Simulation summary

Compound  System  Method  Remark  Most stable defect charge state with the Fermi energy at the top of the silicon valence band [e]  Equilibrium defect charge for the Fermi level at E_C of Si [e]
near-interface N_Si in the SiO2/Si(001) system  2.9 Å deep on the Si side of interface 2, 4 Si bonds at the site  r²SCAN  one site in one model; shallow levels aren't counted  0.00  -1